{"formula": "ordered Zr0.5Ti0.5Pd7", "sg": "P4/mmm", "xc": "r²SCAN", "electronic density of states near the Fermi level (within about 0.4 eV) [states/eV per atom]": 0.893}
{"formula": "A15 Ti3Ir", "sg": "Pm-3n", "case": "Mg substituting for Ir, 25% Mg", "xc": "LDA", "electronic density of states near the Fermi level (within about 0.4 eV) [states/eV per atom]": 1.426}
{"formula": "La5GeSe4", "sg": "I4/m", "case": "Ge_Se⁰, simulation box of 30 atoms", "xc": "HSE", "electronic density of states near the Fermi level (within about 0.4 eV) [states/eV per atom]": 0.339}
{"formula": "HfFeRhIn", "sg": "F-43m", "xc": "HSEsol", "electronic density of states near the Fermi level (within about 0.4 eV) [states/eV per atom]": 0.110}
{"formula": "Mg3PtAl3Ge2", "sg": "P-62m", "xc": "HSE", "remark": "doubtful", "electronic density of states near the Fermi level (within about 0.4 eV) [states/eV per atom]": 0.196}
{"formula": "Ir5RhCo10", "sg": "C222", "xc": "GGA-PBEsol", "electronic density of states near the Fermi level (within about 0.4 eV) [states/eV per atom]": 1.472, "electron spin polarization in an energy window around EF [%]": -8.91, "maximum atom-resolved spin moment [μ_B]": 1.331, "mixing enthalpy with respect to I-4m2 Rh3Co5 and I-4m2 Ir3Co5 [meV atom⁻¹]": -1.479}
{"formula": "Ca2HfZrSb4", "sg": "P2/m", "xc": "GGA-PBEsol", "electronic density of states near the Fermi level (within about 0.4 eV) [states/eV per atom]": 0.275}
{"formula": "URhAl", "sg": "P-62m", "case": "Ni_Rh (next to 6 Al and 3 U), substituted fraction x = 1/9", "xc": "r²SCAN", "electronic density of states near the Fermi level (within about 0.4 eV) [states/eV per atom]": 1.103, "electron spin polarization in an energy window around EF [%]": 44.65, "net μ_spin per cell [μ_B]": 20.77, "maximum atom-resolved spin moment [μ_B]": 2.102}
{"formula": "Rb3As2", "sg": "C2/c", "case": "H_i⁰, simulation box of 30 atoms", "xc": "LDA", "electronic density of states near the Fermi level (within about 0.4 eV) [states/eV per atom]": 0.729}
{"formula": "CdSn2Te3", "sg": "I4/mmm", "case": "Bi_Sn, substituted fraction x = 1/10", "xc": "r²SCAN", "electronic density of states near the Fermi level (within about 0.4 eV) [states/eV per atom]": 0.180}
{"formula": "RhCu2Zn5", "sg": "C2/m", "case": "neutral Zn vacancy (next to 4 Cu, 2 Rh and 6 Zn), 32-atom cell", "xc": "LDA", "electronic density of states near the Fermi level (within about 0.4 eV) [states/eV per atom]": 0.286}
{"formula": "HfTi2V2N5", "sg": "I4/mmm", "case": "W_Hf, substituted fraction x = 1/5", "xc": "r²SCAN", "remark": "doubtful: the cells may differ in a second way, such as a distortion that only some of them made, so their differences needn't come from the stated change", "electronic density of states near the Fermi level (within about 0.4 eV) [states/eV per atom]": 0.440}
{"formula": "IrCo2Al3", "sg": "P4/mmm", "case": "Al_Co⁰, simulation box of 24 atoms", "xc": "HSE12", "electronic density of states near the Fermi level (within about 0.4 eV) [states/eV per atom]": 0.147, "electron spin polarization in an energy window around EF [%]": 0.36, "net μ_spin per cell [μ_B]": 6.83, "maximum atom-resolved spin moment [μ_B]": 1.481}
{"formula": "SrCu3O4", "sg": "P4/mmm", "case": "V_Sr⁰, simulation box of 32 atoms", "xc": "r²SCAN", "electronic density of states near the Fermi level (within about 0.4 eV) [states/eV per atom]": 0.344, "electron spin polarization in an energy window around EF [%]": 31.33, "net μ_spin per cell [μ_B]": 1.346, "maximum atom-resolved spin moment [μ_B]": 0.304}
{"formula": "BaAu4In6", "sg": "P-6m2", "xc": "vdW-DF2", "remark": "doubtful", "electronic density of states near the Fermi level (within about 0.4 eV) [states/eV per atom]": 0.389}
{"formula": "Nb6PdGa", "sg": "Pm-3", "case": "Pd_Ga⁰, simulation box of 32 atoms", "xc": "HSEsol", "electronic density of states near the Fermi level (within about 0.4 eV) [states/eV per atom]": 0.909}